1. the product complex of the gas-phase ligand exchange WF6 + Al(C2H5)3 → W(C2H5)F5 + Al(C2H5)2F, singlet: PBE0-D3(BJ)//ωB97X-D3(BJ) (remark: not checked against measurements) enthalpy change from the free reactants at 298 K -126.1 kJ/mol
2. α-cristobalite SiO2(101) with 4.9 single silanols per nm², band of the bend of OH bonded to Ga and Si (one mode per cell) at the reacting site after the step O-H* + GaMe3 → O-GaMe2* + CH4, 1.6 nm² cell: GGA-PBEsol (remark: not checked against measurements; the product may have lower forms; rough, from few k-points) absolute IR intensity A per cell (E ∥ surface, both directions summed) 79 km/mol